Computed values

acetone adsorbed on bare cubic TaN(100), distorted, coverage 0.65 per nm², intact / rev-vdW-DF2 (remark: the thin slab distorts; the surface is metastable, as it has a lower form) / shortest O-Ta bond length between adsorbate and surface: 1.92 Å